crystal  space group  case  functional  result
CaMgAgY  F-43m  -  LDA  D(E) averaged from about 0.2 eV below to about 0.2 eV above E_F 0.771 states/eV per atom; average v_F 3.996 10⁵ m/s
SrAgIn  Imm2  -0.75% biaxial strain in the (001) plane  MVS  D(E) averaged from about 0.2 eV below to about 0.2 eV above E_F 0.495 states/eV per atom
P1 Pd2 Sn1 Sr1  I4mm  -  HSE  D(E) averaged from about 0.2 eV below to about 0.2 eV above E_F 0.313 states/eV per atom; Voigt–Reuss–Hill shear modulus 34.71 GPa; Hill Young's modulus E_H 92.09 GPa; C11 153.3 GPa; C12 36.94 GPa; C13 71.05 GPa
B2 Ga2 N1 Sr1  I4/mmm  at 5 GPa  GGA-PBEsol  D(E) averaged from about 0.2 eV below to about 0.2 eV above E_F 0.199 states/eV per atom
L12 PtNi3  -  -1% biaxial strain in the (110) plane  r²SCAN  D(E) averaged from about 0.2 eV below to about 0.2 eV above E_F 1.174 states/eV per atom; average v_F 3.048 10⁵ m/s; spin polarization P close to the Fermi level -73.84 %; maximum local spin moment 0.874 μ_B; E(ε) − E(0) 2.460 meV atom⁻¹; avg. in-plane stress (+ = tension) -3.948 GPa
Hf1 Se2 Sn1 Te2  P3m1  -  r²SCAN  D(E) averaged from about 0.2 eV below to about 0.2 eV above E_F 0.141 states/eV per atom
Nb1 Pt1  Amm2  -0.5% uniaxial strain along [001]  GGA-PBEsol  D(E) averaged from about 0.2 eV below to about 0.2 eV above E_F 1.085 states/eV per atom; E(ε) − E(0) 0.110 meV atom⁻¹; uniaxial stress (+ tensile, − compressive) -1.018 GPa
Ca1 In2 Sn2  P-3m1  -  GGA-PBEsol  D(E) averaged from about 0.2 eV below to about 0.2 eV above E_F 0.275 states/eV per atom; isotropically averaged Drude plasma energy 3.571 eV; intraband plasma energy for polarisation parallel to the basal plane 3.939 eV; c-axis unscreened plasma energy 2.687 eV; ρ_0λ averaged over transport directions 28.67 10⁻¹⁶ Ω m²; basal-plane ρλ 24.10 10⁻¹⁶ Ω m²